Simulation summary

SH neutral loss (TiH3(SH)⁻ → TiH3⁻, gas phase) was studied in ωB97M-V//ωB97X-D3(BJ) (remark: not checked against measurements; unsure, as CCSD(T) disagrees), where its energy of dissociation at 0 K equals 3.92 eV. the gas-phase dissociation BMe2(StBu)⁺ → BMe(StBu)⁺ + CH3 was studied in ωB97M-V//ωB97X-D3(BJ) (remark: not checked against measurements), where its energy of dissociation at 0 K equals 1.57 eV. the gas-phase dissociation PbMe4⁺ → PbMe3 + CH3⁺ was studied in ωB97M-V//ωB97X-D3(BJ) (remark: not checked against measurements), where its energy of dissociation at 0 K equals 4.06 eV. the gas-phase dissociation PH(OMe)⁺ → P(OMe) + H⁺ was studied in ωB97M-V//ωB97X-D3(BJ) (remark: not checked against measurements), where its energy of dissociation at 0 K equals 8.84 eV. the unimolecular gas-phase decomposition of the rearranged CFBr3 monocation to CBr3⁺ + F was studied in ωB97M-V//ωB97X-D3(BJ) (remark: not checked against measurements), where its energy of dissociation at 0 K equals 1.98 eV. the gas-phase dissociation Ga(allyl)Me⁺ → Ga(allyl) + CH3⁺ was studied in ωB97M-V//ωB97X-D3(BJ) (remark: not checked against measurements), where its energy of dissociation at 0 K equals 5.00 eV. Within ωB97M-V//ωB97X-D3(BJ), the dissociation of gaseous CH2NH2⁻ into NH2 and CH2⁻ (parent molecule: aminomethyl radical) (remark: not checked against measurements; the ion is at best metastable) is found to have an energy of dissociation at 0 K of 3.20 eV. cleavage of free Co(PF3)3⁺ into Co(PF3)2 and PF3 with the charge remaining on Co(PF3)2 was studied in ωB97M-V//ωB97X-D3(BJ) (remark: not checked against measurements), where its energy of dissociation at 0 K equals 0.80 eV. Within ωB97M-V//ωB97X-D3(BJ), gas-phase fragmentation of the IrBr(CO)3⁻ anion to Br⁻ and neutral Ir(CO)3 (remark: not checked against measurements) is found to have an energy of dissociation at 0 K of 1.84 eV. Within ωB97M-V//ωB97X-D3(BJ), I⁺ elimination from ZnClI⁺ in vacuum to yield ZnCl (remark: not checked against measurements) is found to have an energy of dissociation at 0 K of 3.60 eV. Within ωB97M-V//ωB97X-D3(BJ), the gas-phase dissociation TiH4⁺ (rearranged) → TiH3 + H⁺ (remark: not checked against measurements; unsure, as CCSD(T) disagrees; spin-contaminated) is found to have an energy of dissociation at 0 K of 8.43 eV. Within ωB97M-V//ωB97X-D3(BJ), the reaction CF3OCHF2⁺(g) → CHF2OCF2⁺(g) + F(g) (parent molecule: difluoromethyl trifluoromethyl ether) (remark: not checked against measurements; the ion is at best metastable) is found to have an energy of dissociation at 0 K of 0.60 eV. the gas-phase dissociation LaH(OMe)2⁺ (rearranged) → La(OMe)2⁺ + H was studied in ωB97M-V//ωB97X-D3(BJ) (remark: not checked against measurements), where its energy of dissociation at 0 K equals 0.63 eV. Within ωB97M-V//ωB97X-D3(BJ), the gas-phase dissociation SiCl3(Me-amd)⁺ → SiCl2(Me-amd) + Cl⁺ (Me-amd: N,N'-dimethylacetamidinato) (remark: not checked against measurements) is found to have an energy of dissociation at 0 K of 9.21 eV. the gas-phase dissociation Hf(CH2tBu)Cl3⁻ → Hf(CH2tBu)Cl2 + Cl⁻ was studied in ωB97M-V//ωB97X-D3(BJ) (remark: not checked against measurements), where its energy of dissociation at 0 K equals 2.63 eV. Within ωB97M-V//ωB97X-D3(BJ), cleavage of free Te(SH)2⁺ into Te(SH) and SH with the charge remaining on Te(SH) (remark: not checked against measurements; a ground state's spin is unsure) is found to have an energy of dissociation at 0 K of 2.37 eV.